Within HSE, Lu on Ca's site in CaLu2O4 [Pnma] is found to have a (0/+) CTL above the VBM of 5.04 eV, a (0/+) CTL below the CBM of 0.31 eV, a (-/0) CTL above the VBM of 5.21 eV and a (-/0) CTL below the CBM of 0.14 eV. Interstitial H in orthorhombic GeS2 [Fdd2] was studied in r2SCAN+rVV10 with HSE06 band edges, where its (-/+) CTL above the VBM equals 2.17 eV and its (-/+) CTL below the CBM equals 1.36 eV. The Al(Ge) defect in stannite-type Cu₂ZnGeSe₄ was studied in r2SCAN with HSE06 band edges, where its (-/0) CTL above the VBM equals 0.04 eV and its (-/0) CTL below the CBM equals 0.76 eV. The Sb(Ge) defect in trigonal BaCu₂GeS₄ [#152] was studied in r2SCAN with HSE06 band edges, where its (0/+) CTL above the VBM equals 1.18 eV, its (0/+) CTL below the CBM equals 1.21 eV, its (-/0) CTL above the VBM equals 1.52 eV and its (-/0) CTL below the CBM equals 0.87 eV.